Task: estimate the r²SCAN+rVV10 result for N-covered Mo(100) at a coverage of 1.3 N atoms/nm², starting from the clean surface (0.79 nm² slab cell) (remark: r2SCAN+rVV10's magnetism here may be an artefact).
Answer: mean Bader charge before modification of surface Mo bonded to 1 N of the added atoms -0.07 e, mean net atomic charge (Bader) after modification, surface Mo with 1 added N neighbours 0.25 e, average backbond length to Mo before the modification for surface Mo bound to 1 of the added N (intact backbonds only) 2.709 Å and mean bond distance from surface Mo carrying 1 added N to its back-bonded Mo neighbours, intact bonds, after modification 2.763 Å

Q: What does r²SCAN+rVV10 give for (010)-oriented β-Ga2O3 with a hydroxylated surface (5.8 terminal and 5.8 bridging OH/nm² before exchange) on which chlorine has displaced 8.7 OH/nm² (1.37 nm² slab cell) (remark: a rebuilt layer, which a real surface needn't reach)?
A: The mean Bader charge before modification of surface Ga bonded to 1 Cl of the added atoms is 1.97 e, the mean net atomic charge (Bader) after modification, surface Ga with 1 added Cl neighbours is 1.92 e, the dbb(Ga–O), mean over intact back bonds, before modification, surface Ga bonded to 1 added Cl is 1.900 Å and the mean interatomic distance along intact Ga–O back bonds in the modified surface, for surface Ga binding 1 added Cl is 1.905 Å.

Task: estimate the r²SCAN+rVV10 result for initially bare wurtzite ZnO(10-10), after adsorbing 1.5 H per nm² (1.34 nm² cell).
Answer: mean Bader charge before modification of surface O bonded to 1 H of the added atoms -1.24 e, mean net atomic charge (Bader) after modification, surface O with 1 added H neighbours -1.25 e, dbb(O–Zn), mean over intact back bonds, before modification, surface O bonded to 1 added H 1.885 Å and mean interatomic distance along intact O–Zn back bonds in the modified surface, for surface O binding 1 added H 2.056 Å

Q: What does r²SCAN+rVV10 give for the clean (10-10) surface of GaN following HF adsorption to a coverage of 4.1 molecules/nm² (0.99 nm² slab cell)?
A: The mean Bader charge before modification of surface N bonded to 1 H of the added atoms is -1.59 e, the mean net atomic charge (Bader) after modification, surface N with 1 added H neighbours is -1.50 e, the dbb(N–Ga), mean over intact back bonds, before modification, surface N bonded to 1 added H is 1.858 Å and the mean interatomic distance along intact N–Ga back bonds in the modified surface, for surface N binding 1 added H is 1.940 Å.